DFT-LDA predicts that φ-AgIn2 (-1% biaxial strain in the (001) plane) has a density of states within about 0.2 eV of the Fermi level of 0.392 states/eV per atom.